Compound	Method	Remark	Shortest adatom–N bond length at the global-minimum site [Å]	Adsorption height at the most stable site, measured from the clean surface's topmost atom [Å]	Bader partial charge at the energetically preferred site [e]	Absolute Hirshfeld spin moment of the adatom at its most stable site [μB]
a single Pt adatom on monolayer h-BN under 3% of biaxial tension	r²SCAN+rVV10	-	1.99	1.99	-0.09	0.00
isolated Zn adatom on the bare ZrN(100) surface	r²SCAN+rVV10	the program warned about an electronic state	2.16	2.02	-0.37	0.00
Ge/TiN(111) (single adatom, 1 ML NH adsorbed at next-layer N sites)	r²SCAN+rVV10	an idealized termination	1.99	0.26	1.11	0.00